[transition-state theory on rev-vdW-DF2 on r2SCAN+rVV10 geometries] OSG (SiCOH) with one methyl group per Si atom (modeled as Si22C22O33H66), one Ar atom (remark: not checked against measurements; the glass is a bond-switching model; uncertain by an order of magnitude or more; a real film may be far more permeable; in some cells the top is approximate, as no saddle converged, or the gas only turns or shifts at the saddle, or one of the path's saddles is unconfirmed, so the barrier may be too low): decadic logarithm of the gas permeability coefficient in mol/(m s Pa), low-concentration limit, 25 °C, median of 5 model cells = -19.7, decadic logarithm of the gas permeability coefficient in mol/(m s Pa), low-concentration limit, 200 °C, median of 5 model cells = -17.5, decadic logarithm of the gas permeability coefficient in mol/(m s Pa), low-concentration limit, 400 °C, median of 5 model cells = -16.4